Calculated properties

Crystal	Space group	System	Theory	Work function [eV]
GaPd2Sc2 (0 0 1)	Immm	11.5 Å slab	optB88-vdW	2.92
Mo3VTa2 (1 0 1)	P4/mmm	11.9 Å slab	GGA-PBEsol	3.84
SrNi2In2	-	(001) film, about 10 Å thick (on the ordered crystal's own axes), with Tl for the outermost In	HSE	3.90
IrLaGeN	-	(100)-oriented slab, slab thickness of about 10 Å, indexed in the ordered cell, Ir atoms nearest the surface replaced with Co	GGA-PBEsol	3.14
YMg5Ba4	-	(110)-oriented slab, approximately 12 Å thick, indexed in the unit cell of the ordered structure	r²SCAN	2.49
Ru2PbO6 (10-11)	P-31m	13.4 Å slab	r²SCAN+rVV10	5.76
Y3Cu2	Cmmm	(110) surface, 4.2 Å film	GGA-PBEsol	3.10
Zr4C2TeSe (11-20)	P-6m2	6.9 Å slab	LDA	4.10
AuPtCa2 (1 1 0)	P21/m	10.2 Å slab	optB88-vdW	4.25
Bi2Au3Mg8 (0 1 0)	Cmmm	21.9 Å slab	GGA-PBEsol	4.33
Au6SrGe (11-20)	R-3m	13.7 Å slab	HSE	4.71
TiSiSb (1 0 0)	P4/nmm	5.4 Å slab	HSE	4.38
MoTa4C4 (1 0 0)	I4/m	3.5 Å slab	r²SCAN	4.02
Ga2Ti2Mg (1 0 0)	P4/mbm	10.4 Å slab	LDA	3.95
Ti2HfC3 (1 0 0)	I4/mmm	9.4 Å slab	BEEF-vdW	3.93
Sn2Ta (0 1 0)	Fddd	9.8 Å slab	HSE	3.96
NbTaTi3	-	(110)-oriented slab, approximately 10 Å thick, indexed in the unit cell of the ordered structure	GGA-PBEsol	3.69
Sn2RuY	-	(001)-oriented slab, approximately 11 Å thick, indexed in the unit cell of the ordered structure	TM	4.06
GaNi4Zr2Sb (10-10)	P-3m1	3.6 Å slab	HSE	3.55
V2NbC (0 1 0)	Cmcm	4.4 Å slab	HSE	3.84
CuPdBa2P2 (11-20)	P-6m2	8.3 Å slab	r²SCAN	3.04
Al2MgBaSi (0 1 0)	Imm2	9.2 Å slab	HSE	3.29
Al2NiRu2 (1 1 0)	I4mm	4.2 Å slab	HSE12	4.61
In2Sn	C2/m	(110) surface, 8.4 Å film	r²SCAN	4.12